Q: What does PBEsol give for an interstitial C atom at the Σ9 (221)[1-10] symmetric tilt boundary of CsCl-structured NiAl (1 solute atom per 0.74 nm²) (remark: not checked against measurements)?
A: The E_seg,min (bulk interstitial reference in NiAl, negative = bound) is -1.06 eV.

Q: What does RPBE give for interstitial boron at the commensurate Ru(0001)/NiAl(110) interface (one impurity atom per 0.93 nm², near-coincidence match of 8:15 surface cells, in-plane rotation 30°, misfit accommodated by straining the ruthenium -0.2% and -2.2%) (remark: not checked against measurements; an idealized interface, with no sites tried inside the Ru)?
A: The E_seg,min (bulk interstitial reference in NiAl, negative = bound) is -2.91 eV.